Calculated properties

Formula & Case & Theory & Remark & Result \\
\hline
a-InGaZnO (In:Ga:Zn = 3:1:1) & O atom (bonded to 3 In and 1 Zn; 2.78 Å from the defect) at an O vacancy holding two H (charge +2; as one H on metal and a hydroxyl; the missing O was bonded to 1 In and 3 Zn; nearest metals In at 2.0 Å, Zn at 2.1 Å, Zn at 2.3 Å, Zn at 2.8 Å and Zn at 3.1 Å) & LAK on r2SCAN geometries & such values missed their lab check; a learned potential made the glass & quadrupole coupling C_Q of ¹⁷O 2.32 MHz \\
amorphous indium zinc oxide with an atomic In:Zn ratio of 1:2 & O atom (bonded to 4 In; 3.40 Å from the defect) at interstitial H (charge +1; as a hydroxyl; nearest metals Zn at 2.5 Å, Zn at 2.5 Å, In at 2.7 Å, In at 2.9 Å and Zn at 3.1 Å) & r²SCAN & such values missed their lab check; a learned potential made the glass; includes a lasting rearrangement of the glass; the sign means little, as η is near 1 & quadrupole coupling C_Q of ¹⁷O -1.95 MHz; field-gradient asymmetry η 0.90 \\
low-density amorphous InGaZnO4 (5.24 g/cm³) & O atom (bonded to 2 In and 2 Zn; 3.78 Å from the defect) at interstitial H (charge -1; as a hydroxyl; nearest metals Zn at 2.5 Å, In at 2.7 Å, In at 2.9 Å, Zn at 3.0 Å and In at 3.4 Å) & HSE06 on r2SCAN geometries & such values missed their lab check; a learned potential made the glass; the structure isn't a minimum in HSE06; it may ionize in a larger cell; metals trap two of the electrons, and in HSE06 such forms are almost never as stable as charge +1; the sign means little, as η is near 1 & quadrupole coupling C_Q of ¹⁷O -2.03 MHz \\
amorphous In-Ga-Zn oxide (In:Ga:Zn = 1:1:2) & O atom (neighbours Ga at 1.82 Å (which has 4 O), Zn at 1.92 Å (4 O), Zn at 1.95 Å (3 O); 3.47 Å from the defect) at an O vacancy (charge 0; the missing O was bonded to 2 In and 2 Zn; nearest metals Zn at 1.7 Å, In at 2.2 Å, In at 2.6 Å, Zn at 3.0 Å and Ga at 3.1 Å) & r²SCAN & such values missed their lab check; a learned potential made the glass & quadrupole coupling C_Q of ¹⁷O 3.79 MHz; field-gradient asymmetry η 0.68 \\
a-InGaZnO (In:Ga:Zn = 5:1:3) & O atom (bonded to 2 In, 1 Ga and 1 Zn; 3.95 Å from the defect) at interstitial H (charge -1; as H on metal; nearest metals In at 1.9 Å, In at 1.9 Å, In at 2.5 Å, In at 2.8 Å and Zn at 3.3 Å) & r²SCAN & such values missed their lab check; a learned potential made the glass; usually not the lowest form at this charge & quadrupole coupling C_Q of ¹⁷O -2.73 MHz; field-gradient asymmetry η 0.64 \\
glassy Ga2O3 & O atom (bonded to 3 Ga; 3.55 Å from the defect) (the lower in coupling of 2 such) at interstitial H (charge +1; as a hydroxyl; nearest metals Ga at 2.4 Å, Ga at 2.5 Å, Ga at 2.6 Å, Ga at 2.6 Å and Ga at 2.7 Å) & HSE06 on r2SCAN geometries & such values missed their lab check; a learned potential made the glass & quadrupole coupling C_Q of ¹⁷O 5.79 MHz \\
amorphous indium zinc oxide with an atomic In:Zn ratio of 1:3 & O atom (bonded to 3 In and 1 Zn; 3.79 Å from the defect) at interstitial H (charge +1; as a hydroxyl; nearest metals Zn at 2.3 Å, In at 2.7 Å, Zn at 2.7 Å, Zn at 2.8 Å and In at 2.8 Å) & LAK on r2SCAN geometries & such values missed their lab check; a learned potential made the glass & quadrupole coupling C_Q of ¹⁷O 4.00 MHz \\
a-InGaZnO (In:Ga:Zn = 2:1:1) & O atom (bonded to 2 In and 2 Zn; 2.89 Å from the defect) at interstitial H (charge -1; as a hydroxyl; nearest metals Zn at 2.4 Å, Zn at 2.5 Å, In at 2.6 Å, In at 2.8 Å and In at 3.0 Å) & r²SCAN & such values missed their lab check; a learned potential made the glass; metals trap two of the electrons, and in HSE06 such forms are almost never as stable as charge +1 & quadrupole coupling C_Q of ¹⁷O -2.74 MHz; field-gradient asymmetry η 0.33 \\
glassy In2O3 & O atom (bonded to 4 In; 3.61 Å from the defect) at an O vacancy (charge +2; the missing O was bonded to 4 In; nearest metals In at 2.2 Å, In at 2.3 Å, In at 2.3 Å, In at 2.7 Å and In at 3.6 Å) & HSE06 on r2SCAN geometries & such values missed their lab check; a learned potential made the glass; includes a lasting rearrangement of the glass & quadrupole coupling C_Q of ¹⁷O 2.10 MHz \\
a-InGaZnO (In:Ga:Zn = 4:1:1) & O atom (bonded to 4 In; 2.49 Å from the defect) at an O vacancy (charge 0; the missing O was bonded to 4 In; nearest metals In at 1.7 Å, In at 1.9 Å, In at 2.4 Å, In at 2.7 Å and In at 3.5 Å) & HSE06 on r2SCAN geometries & such values missed their lab check; a learned potential made the glass & quadrupole coupling C_Q of ¹⁷O -1.26 MHz \\
a-InGaZnO (In:Ga:Zn = 1:3:2) & O atom (bonded to 2 Ga and 1 Zn; 2.84 Å from the defect) at an O vacancy holding one H (charge +1; as H on metal; the missing O was bonded to 3 Ga; nearest metals Ga at 1.7 Å, Ga at 1.9 Å, Ga at 2.0 Å, Zn at 3.5 Å and Zn at 3.5 Å) & r²SCAN & such values missed their lab check; a learned potential made the glass & quadrupole coupling C_Q of ¹⁷O 5.28 MHz; field-gradient asymmetry η 0.51 \\
a-InGaZnO (In:Ga:Zn = 5:1:6) & O atom (bonded to 1 In and 3 Zn at 2.01 to 2.17 Å), quenched sample no. 1, free of defects & LAK on r2SCAN geometries & such values missed their lab check; a learned potential made the glass & quadrupole coupling C_Q of ¹⁷O 1.96 MHz \\
a-InGaZnO (In:Ga:Zn = 1:2:1) & O atom (bonded to 2 Ga and 1 Zn; 3.95 Å from the defect) at interstitial H (charge -1; as a hydroxyl; nearest metals Ga at 2.4 Å, Zn at 2.5 Å, Zn at 2.5 Å, In at 2.6 Å and Ga at 2.8 Å) & r²SCAN & such values missed their lab check; a learned potential made the glass; metals trap two of the electrons, and in HSE06 such forms are almost never as stable as charge +1 & quadrupole coupling C_Q of ¹⁷O 5.44 MHz; field-gradient asymmetry η 0.46 \\
amorphous indium gallium oxide with an atomic In:Ga ratio of 3:1 & O atom (bonded to 1 In and 2 Ga; 3.86 Å from the defect) at an O vacancy (charge +2; the missing O was bonded to 3 In and 1 Ga; nearest metals In at 2.2 Å, Ga at 2.3 Å, In at 2.3 Å, In at 2.8 Å and Ga at 3.1 Å) & HSE06 on r2SCAN geometries & such values missed their lab check; a learned potential made the glass & quadrupole coupling C_Q of ¹⁷O 5.81 MHz \\
a-InGaZnO (In:Ga:Zn = 1:1:4) & O atom (bonded to 1 In and 3 Zn; 3.30 Å from the defect) at interstitial H (charge +1; as a hydroxyl; nearest metals Zn at 2.4 Å, Ga at 2.5 Å, Zn at 2.7 Å, Zn at 2.7 Å and Zn at 2.7 Å) & r²SCAN & such values missed their lab check; a learned potential made the glass; includes a lasting rearrangement of the glass & quadrupole coupling C_Q of ¹⁷O 2.92 MHz; field-gradient asymmetry η 0.27 \\
a-InGaZnO (In:Ga:Zn = 3:1:2) & O atom (bonded to 1 In, 1 Ga and 2 Zn at 1.97 to 2.17 Å), quenched sample no. 2, free of defects & LAK on r2SCAN geometries & such values missed their lab check; a learned potential made the glass & quadrupole coupling C_Q of ¹⁷O -2.72 MHz \\
amorphous indium zinc oxide with an atomic In:Zn ratio of 1:1 & O atom (neighbours Zn at 1.85 Å (which has 4 O), In at 2.13 Å (6 O), In at 2.19 Å (6 O); 3.82 Å from the defect) at an O vacancy (charge 0; the missing O was bonded to 4 In; nearest metals In at 1.7 Å, In at 2.2 Å, In at 2.3 Å, In at 2.6 Å and Zn at 3.1 Å) & HSE06 on r2SCAN geometries & such values missed their lab check; a learned potential made the glass; includes a lasting rearrangement of the glass & quadrupole coupling C_Q of ¹⁷O 2.51 MHz; field-gradient asymmetry η 0.45 \\
amorphous gallium zinc oxide with an atomic Ga:Zn ratio of 2:1 & O atom (bonded to 1 Ga and 2 Zn at 1.81 to 2.06 Å), quenched sample no. 2, free of defects & r2SCAN with semicore states & such values missed their lab check; a learned potential made the glass & quadrupole coupling C_Q of ¹⁷O 5.12 MHz \\
amorphous In-Ga-Zn oxide (In:Ga:Zn = 4:2:3) & O atom (bonded to 2 In and 1 Zn at 1.91 to 2.06 Å), defect-free, quenched sample 3 & r2SCAN with semicore states & such values missed their lab check; a learned potential made the glass & quadrupole coupling C_Q of ¹⁷O 4.82 MHz \\
a-InGaZnO (In:Ga:Zn = 1:4:1) & O atom (neighbours Ga at 1.86 Å (which has 3 O), Ga at 1.87 Å (4 O), In at 2.33 Å (5 O), In at 2.47 Å (6 O); 2.11 Å from the defect) at an O vacancy holding one H (charge +1; as H on metal; the missing O was bonded to 1 In and 2 Ga; nearest metals Ga at 1.7 Å, Ga at 1.9 Å, In at 2.2 Å, Ga at 3.4 Å and In at 3.4 Å) & LAK on r2SCAN geometries & such values missed their lab check; a learned potential made the glass & quadrupole coupling C_Q of ¹⁷O -3.54 MHz; field-gradient asymmetry η 0.36 \\
amorphous indium gallium oxide with an atomic In:Ga ratio of 1:1 & O atom (bonded to 3 In at 2.04 to 2.10 Å), quenched sample no. 1, free of defects & r²SCAN & such values missed their lab check; a learned potential made the glass & quadrupole coupling C_Q of ¹⁷O 5.17 MHz; field-gradient asymmetry η 0.52 \\
amorphous indium gallium oxide with an atomic In:Ga ratio of 2:1 & O atom (bonded to 2 In and 2 Ga at 1.83 to 2.50 Å), quenched sample no. 2, free of defects & HSE06 on r2SCAN geometries & such values missed their lab check; a learned potential made the glass & quadrupole coupling C_Q of ¹⁷O -3.22 MHz \\
a-InGaZnO (In:Ga:Zn = 2:2:1) & O atom (bonded to 1 In, 2 Ga and 1 Zn; 3.21 Å from the defect) at interstitial H (charge -1; as a hydroxyl; nearest metals Ga at 2.4 Å, In at 2.6 Å, In at 2.7 Å, In at 3.2 Å and In at 3.2 Å) & r²SCAN & such values missed their lab check; a learned potential made the glass; metals trap two of the electrons, and in HSE06 such forms are almost never as stable as charge +1; includes a lasting rearrangement of the glass & quadrupole coupling C_Q of ¹⁷O -2.96 MHz; field-gradient asymmetry η 0.30 \\
amorphous In-Ga oxide (In:Ga = 1:5) & O atom (bonded to 1 In and 2 Ga; 3.28 Å from the defect) at an O vacancy (charge 0; the missing O was bonded to 3 Ga; nearest metals Ga at 1.4 Å, Ga at 1.5 Å, Ga at 2.3 Å, Ga at 2.7 Å and Ga at 3.4 Å) & LAK on r2SCAN geometries & such values missed their lab check; a learned potential made the glass; includes a lasting rearrangement of the glass & quadrupole coupling C_Q of ¹⁷O 4.79 MHz \\